Calculated properties

With r²SCAN+rVV10, we obtain for a freestanding HfO2 membrane with (011) faces and 8 cation layers, derived from the polar oIII polymorph (Pca2_1) ([001] polar axis, nitrogen replacing surface oxygen, 1 × (2 N for 3 O) per face per 37 Å²) (remark: not checked against measurements) an average bond distance in metal layer 7 counting from the positively polarised surface of 2.144 Å and an average bond distance in metal layer 8 counting from the positively polarised surface of 2.053 Å. Calculations on a freestanding ZrO2 membrane with (101) faces and 8 cation layers, derived from the polar oIII polymorph (Pca2_1) (polar axis: c, adsorbed NH3: 3 per face, cell area: 37 Å²) with r²SCAN+rVV10 (remark: not checked against measurements; it may have no barrier to the lower form; only metastable) yield an average bond distance in metal layer 7 counting from the positively polarised surface of 2.131 Å and an average bond distance in metal layer 8 counting from the positively polarised surface of 2.160 Å.